Computed values

DFT (r2SCAN) gives the (021) CaPdPt$_2$O$_6$ surface (Cmmm) (terminated by 2 O, with O beneath) an outer atoms move out from slab middle (O) of -0.07 Å. hybrid DFT (HSE06) predicts that the (100) surface of HfTiO4 (Cmmm) (ending in O over HfTiO2, from the bulk band edges) has an ionization potential of 8.70 eV.